| Formula | Space group | Method | Remark | Result | expt. |
|---|---|---|---|---|---|
| Fe1 Li2 O3 | Cc, monoclinic | r2SCAN+U | - | largest atom-resolved magnetic moment 3.34 μB; spontaneous magnetization 0.00 T; ferromagnetic stabilization energy relative to the lowest competing magnetic order -14.4 meV per magnetic atom | - |
| F7 Mn2 Na1 | C2/c, monoclinic | DFT (PBE) | - | largest atom-resolved magnetic moment 3.31 μB; spontaneous magnetization 0.61 T; modulus of the electron spin polarization P(E_F) 100 %; ferromagnetic stabilization energy relative to the lowest competing magnetic order 13 meV per magnetic atom | - |
| Cr1 H1 O4 V1 | Pm, monoclinic | r2SCAN meta-GGA | - | largest atom-resolved magnetic moment 2.37 μB; spontaneous magnetization 0.76 T; ferromagnetic stabilization energy relative to the lowest competing magnetic order 16 meV per magnetic atom | - |
| Ca1 Co3 O6 | P-6, hexagonal | r2SCAN+U | - | largest atom-resolved magnetic moment 0.37 μB; spontaneous magnetization 0.00 T; ferromagnetic stabilization energy relative to the lowest competing magnetic order -1 meV per magnetic atom | - |
| Ga1 Li2 Mo1 O4 | P2/c, monoclinic | r2SCAN+U | - | largest atom-resolved magnetic moment 1.58 μB; spontaneous magnetization 0.00 T; ferromagnetic stabilization energy relative to the lowest competing magnetic order -486 meV per magnetic atom | - |
| manganese monoselenide (MnSe) | P-43m, cubic | r2SCAN+rVV10 | - | largest atom-resolved magnetic moment 4.23 μB; spontaneous magnetization 0.58 T; ferromagnetic stabilization energy relative to the lowest competing magnetic order -355 meV per magnetic atom | - |
| Ba1 Mn4 P2 Si1 | P4/mmm, tetragonal | r2SCAN meta-GGA | - | largest atom-resolved magnetic moment 3.73 μB; spontaneous magnetization 0.00 T; ferromagnetic stabilization energy relative to the lowest competing magnetic order -282 meV per magnetic atom | - |
| Sr2FeMoO6 | Fm-3m | r2SCAN meta-GGA | - | largest atom-resolved magnetic moment 3.74 μB; spontaneous magnetization 0.38 T; modulus of the electron spin polarization P(E_F) 100 % | Sr2FeMoO6 (tetragonal double perovskite, I4/m): saturation magnetisation = 0.339 T (low temperature) |
| N1 Se2 U2 | Pmmn, orthorhombic | r2SCAN meta-GGA | - | largest atom-resolved magnetic moment 2.59 μB; spontaneous magnetization 0.51 T; modulus of the electron spin polarization P(E_F) 82 %; ferromagnetic stabilization energy relative to the lowest competing magnetic order 13 meV per magnetic atom | - |
| Ag3 Co1 F6 | P21/c, monoclinic | r2SCAN+U | - | largest atom-resolved magnetic moment 3.08 μB; spontaneous magnetization 0.00 T; ferromagnetic stabilization energy relative to the lowest competing magnetic order -4 meV per magnetic atom | - |
| Cl2 Mn2 O1 | Fdd2, orthorhombic | HSE06 hybrid DFT | - | largest atom-resolved magnetic moment 4.08 μB; spontaneous magnetization 0.00 T; ferromagnetic stabilization energy relative to the lowest competing magnetic order -72 meV per magnetic atom | - |
| ZrCrGe | Pnma | r2SCAN meta-GGA | - | largest atom-resolved magnetic moment 2.97 μB; spontaneous magnetization 0.00 T; modulus of the electron spin polarization P(E_F) 0.0 %; ferromagnetic stabilization energy relative to the lowest competing magnetic order -210 meV per magnetic atom | - |
| F3 O3 V2 | P1, triclinic | r2SCAN+U | - | largest atom-resolved magnetic moment 0.67 μB; spontaneous magnetization 0.00 T; ferromagnetic stabilization energy relative to the lowest competing magnetic order -5 meV per magnetic atom | - |
| Fe2 Na1 O6 Sr1 | Fm-3m, cubic | r2SCAN meta-GGA | - | largest atom-resolved magnetic moment 2.94 μB; spontaneous magnetization 0.85 T; modulus of the electron spin polarization P(E_F) 47 %; ferromagnetic stabilization energy relative to the lowest competing magnetic order 55 meV per magnetic atom | - |
| NiMnO2(OH)2 | Fdd2 | r2SCAN meta-GGA | - | largest atom-resolved magnetic moment 2.46 μB; spontaneous magnetization 0.00 T; ferromagnetic stabilization energy relative to the lowest competing magnetic order -42 meV per magnetic atom | - |
| ScW4Al8 | I4/mmm | r2SCAN meta-GGA | - | largest atom-resolved magnetic moment 0.05 μB; spontaneous magnetization 0.02 T; modulus of the electron spin polarization P(E_F) 3 %; ferromagnetic stabilization energy relative to the lowest competing magnetic order 1 meV per magnetic atom | - |
| Ag1 Cl6 Hg1 Ni1 | Pc, monoclinic | r2SCAN+rVV10 | - | largest atom-resolved magnetic moment 1.49 μB; spontaneous magnetization 0.06 T; modulus of the electron spin polarization P(E_F) 100 %; ferromagnetic stabilization energy relative to the lowest competing magnetic order 15 meV per magnetic atom | - |
| Cr1 F4 K2 | I4/mmm, tetragonal | r2SCAN+U | - | largest atom-resolved magnetic moment 3.11 μB; spontaneous magnetization 0.00 T; ferromagnetic stabilization energy relative to the lowest competing magnetic order -7 meV per magnetic atom | - |
| Co3 Ga2 Gd1 | P6/mmm, hexagonal | r2SCAN meta-GGA | the magnetic order is undecided | largest atom-resolved magnetic moment 7.22 μB; spontaneous magnetization 0.51 T; modulus of the electron spin polarization P(E_F) 31 %; ferromagnetic stabilization energy relative to the lowest competing magnetic order -42 meV per magnetic atom | - |
| tetragonal strontium iron rhenium oxide | - | r2SCAN meta-GGA | - | largest atom-resolved magnetic moment 3.73 μB; spontaneous magnetization 0.29 T; modulus of the electron spin polarization P(E_F) 100 %; ferromagnetic stabilization energy relative to the lowest competing magnetic order 69 meV per magnetic atom | saturation moment per atom = 0.26 μB (double perovskite, 4.2 K, at 5 T) |
| Co2 Fe2 Li3 O8 | C2/m, monoclinic | r2SCAN meta-GGA | - | largest atom-resolved magnetic moment 3.85 μB; spontaneous magnetization 0.26 T; ferromagnetic stabilization energy relative to the lowest competing magnetic order -32 meV per magnetic atom | - |
| Fe5 Li3 O12 | R3, rhombohedral | r2SCAN meta-GGA | the magnetic order is undecided | largest atom-resolved magnetic moment 3.66 μB; spontaneous magnetization 0.00 T; ferromagnetic stabilization energy relative to the lowest competing magnetic order -43.3 meV per magnetic atom | - |
| TiAu2 | Cmcm | r2SCAN meta-GGA | - | largest atom-resolved magnetic moment 0.69 μB; spontaneous magnetization 0.00 T; modulus of the electron spin polarization P(E_F) 0.0 %; ferromagnetic stabilization energy relative to the lowest competing magnetic order -17 meV per magnetic atom | - |
| Cr3 Fe1 P4 | P21, monoclinic | r2SCAN meta-GGA | - | largest atom-resolved magnetic moment 2.28 μB; spontaneous magnetization 0.24 T; modulus of the electron spin polarization P(E_F) 22 %; ferromagnetic stabilization energy relative to the lowest competing magnetic order -16 meV per magnetic atom | - |
| Na1 Se6 V3 | Cm, monoclinic | r2SCAN meta-GGA | the magnetic order is undecided | largest atom-resolved magnetic moment 1.51 μB; spontaneous magnetization 0.20 T; modulus of the electron spin polarization P(E_F) 77 %; ferromagnetic stabilization energy relative to the lowest competing magnetic order 1 meV per magnetic atom | - |
| As4 Mn4 Ni5 | P-43m, cubic | r2SCAN meta-GGA | - | largest atom-resolved magnetic moment 3.72 μB; spontaneous magnetization 1.04 T; modulus of the electron spin polarization P(E_F) 40 %; ferromagnetic stabilization energy relative to the lowest competing magnetic order 77 meV per magnetic atom | - |
| double perovskite Ca2FeOsO6 | - | r2SCAN meta-GGA | - | largest atom-resolved magnetic moment 3.73 μB; spontaneous magnetization 0.00 T; ferromagnetic stabilization energy relative to the lowest competing magnetic order -148 meV per magnetic atom | - |
| K1 Mn5 O10 | C2/m, monoclinic | r2SCAN+U | the magnetic order is undecided | largest atom-resolved magnetic moment 3.30 μB; spontaneous magnetization 0.40 T; ferromagnetic stabilization energy relative to the lowest competing magnetic order 0.0 meV per magnetic atom | - |
| Fe7 H1 Rh1 | I-4m2, tetragonal | r2SCAN meta-GGA | - | largest atom-resolved magnetic moment 2.86 μB; spontaneous magnetization 2.32 T; modulus of the electron spin polarization P(E_F) 22 %; ferromagnetic stabilization energy relative to the lowest competing magnetic order 164 meV per magnetic atom | - |
| Fe1 O6 Rh1 Sr2 | P4/mmm, tetragonal | r2SCAN meta-GGA | - | largest atom-resolved magnetic moment 3.29 μB; spontaneous magnetization 0.56 T; modulus of the electron spin polarization P(E_F) 46 %; ferromagnetic stabilization energy relative to the lowest competing magnetic order 35 meV per magnetic atom | - |
| dwornikite (NiSO4·H2O) | - | r2SCAN+U | - | largest atom-resolved magnetic moment 1.74 μB; spontaneous magnetization 0.00 T; ferromagnetic stabilization energy relative to the lowest competing magnetic order -2 meV per magnetic atom | - |
| Cu1 Li3 Mn4 O12 | Imm2, orthorhombic | r2SCAN meta-GGA | - | largest atom-resolved magnetic moment 2.17 μB; spontaneous magnetization 0.51 T; modulus of the electron spin polarization P(E_F) 100 % | - |